NbSi2C3 (Imm2), (010) surface, 9.7 Å film / HSEsol / density of states N(E) averaged over approximately EF ± 0.2 eV: 0.171 states/eV per atom
NbSnTi2 (Ama2) / HSE06 hybrid DFT / density of states N(E) averaged over approximately EF ± 0.2 eV: 1.019 states/eV per atom
Ge2PdY3Zn3 (P-62m) / r2SCAN meta-GGA / density of states N(E) averaged over approximately EF ± 0.2 eV: 0.354 states/eV per atom
B6HfV2 (P6/mmm), (10-10)-oriented surface, 13.7 Å film / mBEEF / density of states N(E) averaged over approximately EF ± 0.2 eV: 0.360 states/eV per atom
In3SbTe2 (IST) (Immm), (100)-oriented surface, 4.3 Å film / SCAN+rVV10 (remark: doubtful) / density of states N(E) averaged over approximately EF ± 0.2 eV: 0.516 states/eV per atom
ZrAuIn (P63/mmc), (11-20) surface, 7.2 Å film / r2SCAN meta-GGA / density of states N(E) averaged over approximately EF ± 0.2 eV: 0.900 states/eV per atom
Ag2AsS3 (Imm2), (010) surface, 11.4 Å film / DFT-LDA / density of states N(E) averaged over approximately EF ± 0.2 eV: 0.371 states/eV per atom
AuW (Pm-3m), (110)-oriented surface, 4.5 Å film / optB88-vdW / density of states N(E) averaged over approximately EF ± 0.2 eV: 1.601 states/eV per atom
Sc2SeSi (R-3m), (10-10)-oriented surface, 10.9 Å film / r2SCAN meta-GGA / density of states N(E) averaged over approximately EF ± 0.2 eV: 0.445 states/eV per atom
AgInLaSr (F-43m), (110)-oriented surface, 5.5 Å film / r²SCAN+SOC / density of states N(E) averaged over approximately EF ± 0.2 eV: 0.893 states/eV per atom
AuCa2Pt (P4/mmm), (110)-oriented surface, 7.4 Å film / r²SCAN+SOC (remark: doubtful) / density of states N(E) averaged over approximately EF ± 0.2 eV: 0.397 states/eV per atom
AgAl4Cu2 (I4mm), (100)-oriented surface, 6.9 Å film / HSEsol (remark: doubtful: the cell's symmetry or starting geometry may have kept it from a lower structure) / density of states N(E) averaged over approximately EF ± 0.2 eV: 0.283 states/eV per atom
Ni3Ta, slab cut parallel to the (0001) plane, about 13 Å thick, with Fe for the outermost Ni / r2SCAN meta-GGA / density of states N(E) averaged over approximately EF ± 0.2 eV: 0.749 states/eV per atom / electron spin polarization in an energy window around EF: -46.63 % / maximum spin magnetic moment on a single atom: 2.411 μB
PtRh2Sc3 (P4/mmm), (110)-oriented surface, 9.1 Å film / r2SCAN meta-GGA (remark: doubtful) / density of states N(E) averaged over approximately EF ± 0.2 eV: 0.509 states/eV per atom
Al3CuIr2Ru2 (R-3m) / v2-sregTM / density of states N(E) averaged over approximately EF ± 0.2 eV: 0.660 states/eV per atom
AgAuCuSn (P2_1/m), (001)-oriented surface, 10.4 Å film / HSE06 hybrid DFT / density of states N(E) averaged over approximately EF ± 0.2 eV: 0.253 states/eV per atom